Computed values

LDA gives a neutral H interstitial in ZnCd3Te4 in P-43m (32-atom cell, from the pure elements) (remark: doubtful) a formation energy of 1.7 eV.
PET-MAD-S 1.6+D3(BJ) (machine-learned potential) predicts that a neutral hafnium-on-titanium antisite defect in ordered Hf₀.₅Ti₀.₅O₂ in I-4m2 (under -1.6% of biaxial strain in the (001) plane, 30-atom cell, from the pure elements) has a formation energy of -1.2 eV.
PBEsol predicts that a neutral fluorine vacancy (site 1 of 3) in ordered Mg₀.₇₅Zn₀.₂₅F₂ in Immm (36-atom cell, from the pure elements) has a formation energy of 6.8 eV.
LDA predicts that a neutral molybdenum vacancy in MoNbS₄ in P-6m2 (24-atom cell, from the pure elements) (remark: doubtful: it includes the strain energy of another functional's geometry) has a formation energy of 6.9 eV.
r2SCAN+rVV10 gives a neutral tungsten vacancy (site 1 of 2) in ordered W₀.₇₅Mo₀.₂₅S₂ in P-6m2 (48-atom cell, from the pure elements) (remark: doubtful: it includes the strain energy of another functional's geometry) a formation energy of 6.5 eV.
PET-OMAD-S (machine-learned potential) gives a neutral copper vacancy (8-fold site) in Ga₄Cu₃Ba in P4/mmm (32-atom cell, from the pure elements) a formation energy of 0.8 eV.
PBE+D3(BJ) gives a neutral hafnium vacancy in SnHfSSe₃ in P3m1 (24-atom cell, from the pure elements) a formation energy of 7.0 eV.
PBE+D3(BJ) gives a neutral native selenium interstitial in copper(II) selenide in P4/nmm (32-atom cell, Se-rich) a formation energy of 1.0 eV.
PBEsol gives a neutral tantalum vacancy in Ta₃BaO₆ in Cm (30-atom cell, from the pure elements) a formation energy of 0.1 eV.
PBE gives a neutral Fe vacancy in Fe2Ni3 in R-3m (35-atom cell, Ni-rich) a formation energy of 1.7 eV.
LAK predicts that a neutral Ge vacancy (site 1 of 4) in Ge7Si3 in Cm (30-atom cell, Ge-rich) (remark: doubtful: it includes the strain energy of another functional's geometry) has a formation energy of 3.1 eV.
PBEsol predicts that a neutral Li vacancy in Li2MgMn3O8 in R-3m (28-atom cell, from the pure elements) has a formation energy of 4.6 eV.